Simulation summary

B3LYP-D4/C-PCM with 12 explicit outer waters predicts that aqueous [Sn(C2H7O7P2)(H2O)3]⁺ (seesaw, singlet, ligand bound by 1 phosphoryl O, protonated at alcohol O and phosphoryl O ×3; ligand, in any protonation state: 1-hydroxyethane-1,1-diphosphonate) has a Sn–O(ligand phosphoryl) bond distance (mean) of 2.139 Å, an average Sn–O distance to the coordinated water molecules of 2.449 Å, a number of solute–outer water hydrogen bonds with the solute as donor of 6 and a number of hydrogen bonds donated to the solute by outer-shell water molecules of 5.